DFT results

[r2SCAN] B3As2Sb [Imm2], -1.5% uniaxial strain along [010]: cell volume per atom = 14.9 Å³/atom